At the r²SCAN+rVV10 level, Ga2SrTe4 (space group I422, No. 97) shows a shear modulus of 18 GPa and a Young's modulus of 46 GPa.
At the r²SCAN+rVV10 level, BiSbSe3 (space group R3m, No. 160) shows a shear modulus of 21 GPa and a Young's modulus of 52 GPa.
According to r²SCAN+U, GeO12Ti5 (space group I-4m2, No. 119) has a shear modulus of 62 GPa and a Young's modulus of 168 GPa.
At the r²SCAN+rVV10 level, Be3WN4 (space group P-43m) shows a shear modulus of 119 GPa and a Young's modulus of 298 GPa.
According to DFT (r2SCAN), BaMn3O6 (space group C2/m, No. 12) has a shear modulus of 74 GPa and a Young's modulus of 189 GPa.
At the DFT (r2SCAN) level, Mn2GaO6 (space group Pnma) shows a shear modulus of 64 GPa and a Young's modulus of 162 GPa.
According to r²SCAN+rVV10, GeHoNaSnTe4 (space group P2/m, No. 10) has a shear modulus of 21 GPa and a Young's modulus of 51 GPa.
According to DFT (r2SCAN), PPdSb (space group P2_13, No. 198) has a shear modulus of 60 GPa and a Young's modulus of 153 GPa.
According to r²SCAN+rVV10, I2O2Sn3 (space group Pnma, No. 62) has a shear modulus of 12 GPa and a Young's modulus of 30 GPa.
At the DFT (r2SCAN) level, CoSi4Y3 (space group P-62c, No. 190) shows a shear modulus of 45 GPa and a Young's modulus of 115 GPa.
According to DFT (r2SCAN), C2Hf2NZr (space group Immm, No. 71) has a shear modulus of 199 GPa and a Young's modulus of 472 GPa.
According to DFT (r2SCAN), MgWSiO6 (space group P312) has a shear modulus of 177 GPa and a Young's modulus of 433 GPa.
According to DFT (PBEsol), MgPt3 (space group Pm-3m, No. 221) has a shear modulus of 92 GPa and a Young's modulus of 242 GPa.
At the DFT (r2SCAN) level, VW8 (space group I4/mmm, No. 139) shows a shear modulus of 149 GPa and a Young's modulus of 385 GPa.
At the DFT (PBEsol) level, CuRbTe (space group P2_13, No. 198) shows a shear modulus of 10 GPa and a Young's modulus of 26 GPa.
At the r²SCAN+rVV10 level, CsPt2Zn2 (space group I4/mmm, No. 139) shows a shear modulus of 28 GPa and a Young's modulus of 75 GPa.